First-principles data

Calculations on the reaction SiH4(g) + H* → SiH3* + H2(g) (exchange with a surface group; the molecule's H atom bonds to the surface group's H atom, and the rest of the molecule stays on the surface) at a surface N adatom on H-covered AlN(0001)-2×2 with N adatoms (1.00 nm² cell) with r2SCAN+rVV10 (remark: not checked against measurements; other bonds change too; the product isn't quite the equation's) yield a reaction energy (from the separated reactants to the separated products) of 2.36 eV and a desorption energy of the gaseous product of 0.09 eV.
Calculations on the V(Zr) defect in dizirconium silicide in I4/mcm with RPBE + dilute-defect thermodynamics (remark: the same calculation in r2SCAN missed its lab check on diffusion in compounds) yield an effective (Arrhenius) formation energy at 300 °C (stoichiometric crystal) of 3.53 eV, an effective (Arrhenius) formation energy at 300 °C (0.2 at.% excess Si) of 2.76 eV and an effective (Arrhenius) formation energy at 300 °C (0.2 at.% excess Zr) of 4.59 eV.
With B2GP-PLYP-D3(BJ)//ωB97X-D3(BJ), we obtain for gaseous SiF4(NHMe2) (name: (dimethylamine)tetrafluorosilicon) (remark: not checked against measurements; the ion is at best metastable) an anion vertical detachment energy (the anion is in loosely held pieces) of 2.60 eV.
Calculations on the gas-phase reaction cyclo[CH(CH(CH3)2)CH2CH2CH(CH3)CH2CH2] → cyclo[C(CH3)CH2CH2CH(CH(CH3)2)CH2CH] + H2 with PBE0-D3(BJ) (remark: not checked against measurements) yield a reaction enthalpy at 298 K of 115.2 kJ/mol and a reaction entropy at 298 K and 1 bar of 136 J/(mol K).
With r2SCAN + Boltzmann transport, we obtain for CaNi2Ge2 in I4/mmm (remark: this method missed its lab check) a phonon-limited resistivity at 373 K (along a) of 24.8 μΩ cm, a phonon-limited resistivity at 373 K (along c) of 21.0 μΩ cm and a phonon-limited resistivity at 373 K (averaged over directions) of 23.4 μΩ cm.
Calculations on Co on Mo's site in Mo2N in I41/amd with r2SCAN yield a Bader charge of Co of 0.36 e, a magnetic moment of Co of 1.63 μB, a relaxation volume of -1.9 Å³ and a shortest Co-N distance of 2.10 Å.
Calculations on a shorted capacitor of polar (Pca21) Hf0.5Zr0.5O2 (001) between Ti-ended TiN(111) electrodes (8 cation planes thick, ordered alloy, rock-salt TiN strained to fit the film, abrupt single-domain model, polarization counted from cubic fluorite, polarized from bottom to top, with one O vacancy between cation planes 7 and 8 from the bottom, on a site that is fourfold in the bulk, one per 79 Å², neutral cell) with PBEsol with a finer k-mesh on r2SCAN+rVV10 geometries (remark: not checked against measurements; the film became distorted at an interface) yield a vacancy formation energy (relative to O2 at 0 K, uncorrected) of 5.48 eV.
With r2SCAN+rVV10, we obtain for the reaction Mo(CO)* → Mo(CO)(g) at the added Mo atom (originally bonded to 4 Mo) on Mo(110) surface with an adatom (surface area of 1.75 nm² per cell) (remark: not checked against measurements) a desorption energy of the etch product of 6.77 eV.
Calculations on a cluster of 4 W atoms on the bare TiC(100) surface (lowest-energy 3D or upright configuration) with r2SCAN+rVV10 yield a shortest W-W distance within the cluster of 2.40 Å, a shortest distance to a surface C atom of 1.95 Å, a net Bader charge on the cluster of 0.85 e, a net Hirshfeld spin moment on the cluster of 0.9 μB and an adhesion energy against the free cluster frozen in this shape (positive if bound) of 9.43 eV.
Calculations on a rearranged form of hydroxylated hexagonal La2O3(0001), with OH, after replacing 2.5 OH per nm² by Cl (1.20 nm² cell) with r2SCAN+rVV10 yield a number of broken back bonds in the cell of 0.0.
Calculations on gaseous RhCl(PF3) (name: chloro(trifluorophosphine)rhodium) with binary-encounter-Bethe (BEB) theory on Hartree-Fock orbitals with an ωB97M-V threshold (remark: not checked against measurements; Hartree-Fock's electronic state may differ from DFT's; a ground state's spin is unsure) yield a total electron-impact ionization cross section at 10 eV of 0.0351 Å², a total electron-impact ionization cross section at 12 eV of 0.539 Å², a total electron-impact ionization cross section at 15 eV of 1.82 Å², a total electron-impact ionization cross section at 20 eV of 4.08 Å², a total electron-impact ionization cross section at 30 eV of 7.84 Å² and a total electron-impact ionization cross section at 50 eV of 11.5 Å².
Calculations on gaseous GeH3(OMe) (name: methoxygermane) with ωB97M-V//ωB97X-D3(BJ) (remark: the ion is at best metastable) yield a Ge 4p share of the extra electron's orbital in the relaxed anion of 47 %, a H 1s share of the extra electron's orbital in the relaxed anion of 16 %, a O 2p share of the extra electron's orbital in the relaxed anion of 15 %, a Ge 4s share of the extra electron's orbital in the relaxed anion of 15 %, a share of the extra electron's orbital in the relaxed anion that lies outside the free atoms' occupied shells of 4 % and a root-mean-square radius of the extra electron's orbital in the relaxed anion of 2.1 Å.
With ωB97M-V/SMD//B3LYP-D4 with 12 explicit outer waters, we obtain for the monoanion [MoF2(OH)3(H2O)]⁻ in water solution (oct., spin mult. 3) a total intrinsic atomic orbital charge on the outer waters of -0.27 e.
Calculations on polar orthorhombic (Pca21) ZrO2 with Mg on 3.12% of the cation sites and Nb on 6.25% of the cation sites (stress-free, one quasi-random Zr29Nb2MgO64 cell, single domain, axis 1 the long one and 3 along the polarization as counted from fluorite) with r2SCAN+rVV10 (remark: not checked against measurements) yield a piezoelectric constant e33 of -1.71 C/m², a piezoelectric constant e31 of -1.97 C/m², a piezoelectric constant e32 of -1.99 C/m², a piezoelectric constant e15 of -0.29 C/m² and a piezoelectric constant e24 of 0.76 C/m².
With harmonic transition-state theory on optB88-vdW//rev-vdW-DF2, we obtain for decomposition of adsorbed CH3CO to adsorbed CH3 and adsorbed CO on the Ru(10-11) surface (remark: the same calculation in rev-vdW-DF2 missed its lab check on barriers) a log10 of the forward rate constant in s⁻¹ (200 °C) of 2.4, a log10 of the forward rate constant in s⁻¹ (300 °C) of 4.3, a log10 of the forward rate constant in s⁻¹ (400 °C) of 5.7 and a log10 of the backward rate constant in s⁻¹ (300 °C, per site at unit coverages) of -1.1.
With r2SCAN+rVV10, we obtain for polar Pca2₁ ZrO2 with cation-site fractions of 12.5% In and 12.5% Ta (unstressed, one Zr24In4Ta4O64 special quasi-random structure, single-domain, long axis labelled 1, positive 3 along the polarization relative to the fluorite parent phase) (remark: not checked against measurements) an elastic constant C44 of 84 GPa, an elastic constant C55 of 81 GPa and an elastic constant C66 of 118 GPa.